Calculated properties

HSE06 gives the (F_i + Al_Si) complex in 4H-SiC (4H polytype, charge -1, spin 1/2, on the hexagonal site of Si, about C1 symmetry, nucleus: Si with 1 F at 1.83 Å and 4 C at 1.90 to 1.93 Å, 1.9 Å from the atom with the most spin) (remark: this charge is never the stable one) a Voronoi spin population of the atom of -0.007 electrons, a Ns↑ − Ns↓ in the atom's PAW sphere of -0.002 electrons, a p-projected spin magnetization within the atom's PAW sphere of -0.007 electrons and an atomic d spin population ρd (PAW sphere) of 0.001 electrons.